Computed values

According to DFT-HSE06, CsLa(CN2)2 (space group R-3m) has a computed minimum vertical gap between the valence and conduction bands of 4.16 eV.
At the DFT-HSE06 level, TbAgSe2 (space group P212121) (remark: 4f levels left out) shows a computed energy gap of 2.00 eV.